Calculated properties

| crystal | symmetry | case | theory | remark | log10 of the vacancy-to-host-atom ratio at which half of the fluorine is trapped at 100 °C | log10 of the vacancy-to-host-atom ratio at which half of the fluorine is trapped at 400 °C | log10 of the vacancy-to-host-atom ratio at which half of the fluorine is trapped at 800 °C |
|---|---|---|---|---|---|---|---|
| Al2Pt | Fm-3m | one F atom captured by the Pt monovacancy | PBEsol on rescaled r2SCAN geometries | not checked against measurements; the lowest interstitial has a host atom off its site, which may take a high barrier to reach; in the undisturbed crystal it would dissolve less, bind to vacancies more strongly and perhaps move faster | -21.5 | -12.0 | -7.6 |
| Si2Zr | Cmcm | one F atom captured by the Si monovacancy, lowest-energy Si site | r2SCAN+rVV10 on rescaled r2SCAN geometries | not checked against measurements | -27.5 | -15.6 | -10.1 |